Calculated properties

ScHfZrAl (Pmmm, no. 47) by r²SCAN -> heat of formation -0.24 eV per atom
CuAgIn2 (Amm2) by r²SCAN -> bare plasma frequency ωpl 7.79 eV, square root of the mean-square Fermi velocity 12.2 ×10⁵ m/s, ρλ 10.3 ×10⁻¹⁶ Ω m², lowest free-carrier plasma energy 7.26 eV, max. plasma freq. 8.21 eV, ρλ along the most favorable axis 9.26 ×10⁻¹⁶ Ω m²
C14 YRu2 by r²SCAN -> ħω_p (intraband, unscreened) 3.96 eV, smallest principal value of unscreened ħω_p 3.76 eV, lowest plasmon excitation energy 10.14 eV, localized surface plasmon resonance quality factor −ε1/ε2 at 633 nm 0.22, solar energy absorption of an opaque layer 35 %, visible light transmission (VLT) through a 10 nm film 14 %
Sc2Ni12As7 (P-6, no. 174) by r²SCAN -> distance between the nearest nickel and arsenic atoms 2.25 angstrom, distance between the nearest scandium and arsenic atoms 2.87 angstrom
Cs2AgNpI6 (P-3m1) by r2SCAN+rVV10 -> mh (∥ ab) 19 m0
Na2CdPdF6 (P21/c, no. 14) by r2SCAN shifted to the HSE06 gap -> lowest photon energy with direct absorption coefficient α_dir ≥ 1 μm⁻¹ 3.88 eV, theoretical excess of the optical onset over the energy gap 0.01 eV, lowest photon energy with direct absorption coefficient α_dir ≥ 10 μm⁻¹ 5.67 eV, direct optical absorption coefficient α at λ = 589 nm 0.00 per μm, ideal PCE at 0.5 μm absorber thickness (direct transitions only) 0.1 %
V2GaC (R3m, no. 160) by r²SCAN -> position of the reflectivity dip 480 nm, minimum reflectance of the dip 45 %
Ca2Cu3 (Immm, no. 71) by r²SCAN -> n(Cu 3d) per atom summed over filled states 9.8, barycentre of the filled part of the Cu 3d band referenced to the Fermi energy -3.10 eV